Calculated properties

Task: estimate the r2SCAN+rVV10 result for the WO3(001)/Ba3GeO(010) interface.
Answer: work of separation W_sep 2.08 J/m², shortest nearest-neighbour distance across the interface 1.99 Å and interfacial dipole shift 4.06 eV

Task: estimate the r2SCAN+rVV10 result for the Sb(0001)/Ti3InN(111) interface.
Answer: work of separation W_sep 2.08 J/m², shortest nearest-neighbour distance across the interface 2.75 Å and contact potential difference -0.0221 eV

Task: estimate the r2SCAN+rVV10 result for the Rb2PtS2(001)/La3TaO7(001) interface.
Answer: work of separation W_sep 0.778 J/m², shortest nearest-neighbour distance across the interface 2.79 Å and interfacial dipole shift -1.41 eV

Q: What does r2SCAN+rVV10 give for the PrMg(100)/YB4(110) interface?
A: The work of separation W_sep is 3.77 J/m², the shortest nearest-neighbour distance across the interface is 2.71 Å and the contact potential difference is -2.26 eV.

Task: estimate the r2SCAN+rVV10 result for the Zn3Mo2O9(001)/BaWO4(112) interface.
Answer: work of separation W_sep 1.03 J/m², shortest nearest-neighbour distance across the interface 1.95 Å and interfacial dipole shift 1.16 eV

Task: estimate the r2SCAN+rVV10 result for the AgCuS(010)/BaHfN2(001) interface.
Answer: work of separation W_sep 0.485 J/m², shortest nearest-neighbour distance across the interface 3.31 Å and interfacial dipole shift 2.62 eV

Q: What does r2SCAN+rVV10 give for the NaF(100)/BaSnO3(100) interface?
A: The work of separation W_sep is 0.751 J/m², the shortest nearest-neighbour distance across the interface is 2.16 Å and the interfacial dipole shift is -1.17 eV.

Q: What does r2SCAN+rVV10 give for the V3Sn(100)/cubic TaN(100) interface?
A: The work of separation W_sep is 3.07 J/m², the shortest nearest-neighbour distance across the interface is 1.98 Å and the contact potential difference is 0.540 eV.